DFT results

Task: estimate the PBE result for ordered Mg0.6Zn0.4O (C2/m, #12) ((001)-plane biaxial strain: +0.8%).
Answer: lattice constant a 10.13 Å, lattice constant b 3.056 Å, lattice constant c 7.411 Å, density 4.744 g/cm³, mean distance to the nearest neighbour 2.121 Å and shortest distance from Mg to its first shell of neighbours 2.102 Å

Task: estimate the PBEsol result for FeCoAs2 (Pmn2_1, #31).
Answer: lattice constant a 3.399 Å, lattice constant b 5.196 Å, lattice constant c 5.804 Å, density 8.573 g/cm³, mean distance to the nearest neighbour 2.287 Å and shortest distance from Fe to its first shell of neighbours 2.291 Å

Task: estimate the PBE result for RuCo4Cu (C2/m, #12) (+2.4% axial strain in the [100] direction).
Answer: lattice constant a 8.682 Å, lattice constant b 2.552 Å, lattice constant c 7.009 Å, density 9.442 g/cm³, mean distance to the nearest neighbour 2.490 Å and shortest distance from Ru to its first shell of neighbours 2.548 Å

Q: What does PBEsol give for Cd3MnAs2I2 (P3m1, #156) (+2% axial strain in the [1-100] direction)?
A: The lattice constant a is 4.515 Å, the lattice constant c is 14.78 Å, the density is 5.148 g/cm³, the mean distance to the nearest neighbour is 2.614 Å, the shortest distance from As to its first shell of neighbours is 2.398 Å and the longest distance from As to its first shell of neighbours is 2.591 Å.

Q: What does r2SCAN give for Zn2InAlO5 (P6_3/mmc, #194)?
A: The lattice constant a is 3.249 Å, the lattice constant c is 22.34 Å, the density is 5.732 g/cm³ and the mean distance to the nearest neighbour is 1.947 Å.
As measured, it has a = 3.295, c = 22.56 Å ((1,2)-type).

Q: What does PBE give for ordered Hf0.25Zr0.5Ti0.25Si (Pm, #6) (-2% axial strain in the [001] direction)?
A: The lattice constant a is 6.931 Å, the lattice constant b is 3.777 Å, the lattice constant c is 10.24 Å, the density is 6.455 g/cm³, the mean distance to the nearest neighbour is 2.558 Å and the shortest distance from Hf to its first shell of neighbours is 2.632 Å.

Q: What does PBE give for Y2CrMnO6 (P-6m2)?
A: The lattice constant a is 3.545 Å, the lattice constant c is 11.66 Å, the density is 4.979 g/cm³ and the mean distance to the nearest neighbour is 2.012 Å.

Task: estimate the PBE result for Cr8PdGe2Sb4 (I-42m, #121).
Answer: lattice constant a 9.815 Å and lattice constant c 4.895 Å